DFT results

DFT-PBEsol predicts that CsBaBr<sub>3</sub> in Pnma has a softest optical mode frequency at q = 0 (negative if unstable) of 16.36 cm-1. DFT-PBE predicts that CsCl-type RuAl (+2.4% biaxial strain in the (001) plane) has a softest optical mode frequency at q = 0 (negative if unstable) of 288.8 cm-1. DFT-PBE gives calcite-type ZnCO<sub>3</sub> a softest optical mode frequency at q = 0 (negative if unstable) of 139.0 cm-1. SevenNet-l3i5 (machine-learned potential) predicts that Cd<sub>2</sub>Sn<sub>2</sub>C<sub>3</sub> in R3m has a softest optical mode frequency at q = 0 (negative if unstable) of 34.60 cm-1. DFT-PBE gives LaYAl<sub>2</sub>O<sub>6</sub> in R32 a softest optical mode frequency at q = 0 (negative if unstable) of -83.78 cm-1, a direction-averaged optical dielectric constant of 4.462, a directionally averaged long-wavelength refractive index of 2.112 and a linear birefringence (e-ray index minus o-ray index) of -0.037. PET-MAD-S 1.6+D3(BJ) (machine-learned potential) gives InGa<sub>2</sub>Al<sub>2</sub>N<sub>5</sub> in Cm a softest optical mode frequency at q = 0 (negative if unstable) of 118.5 cm-1. MACE-MPA-0+D3(BJ) (machine-learned potential) predicts that Al<sub>2</sub>SiGeO<sub>7</sub> in Cm has a softest optical mode frequency at q = 0 (negative if unstable) of 22.49 cm-1. DFT-PBEsol predicts that In<sub>3</sub>AlP<sub>2</sub>As<sub>2</sub> in Pmm2 has a softest optical mode frequency at q = 0 (negative if unstable) of 52.09 cm-1. EAM (force field) predicts that CoCu5 in P-3m1 has a softest optical mode frequency at q = 0 (negative if unstable) of 53.75 cm-1. GFN1-xTB (tight binding) predicts that fluorite-type CoSi<sub>2</sub> has a softest optical mode frequency at q = 0 (negative if unstable) of 307.9 cm-1. DFT-PBEsol predicts that Pt<sub>2</sub>ZnSn in F-43m (at 16 GPa) has a softest optical mode frequency at q = 0 (negative if unstable) of 123.8 cm-1. DFT-PBE predicts that Li<sub>2</sub>NbSbO<sub>6</sub> in R-3 (on the lattice of Li2NbBiO6) has a softest optical mode frequency at q = 0 (negative if unstable) of 127.7 cm-1. SevenNet-l3i5 (machine-learned potential) predicts that CdIn<sub>2</sub>SnO<sub>6</sub> in P-6m2 has a softest optical mode frequency at q = 0 (negative if unstable) of -131.2 cm-1. Stillinger-Weber (force field) predicts that ZnHgSTe in Pmm2 (+4.5% shear strain between [100] and [001]) has a softest optical mode frequency at q = 0 (negative if unstable) of 83.33 cm-1. DFT-PBEsol predicts that AuBiF4 in Cmmm has a softest optical mode frequency at q = 0 (negative if unstable) of -240.5 cm-1. DFT-PBEsol gives TiNb<sub>3</sub>Li<sub>4</sub> in Im-3m a softest optical mode frequency at q = 0 (negative if unstable) of 60.40 cm-1.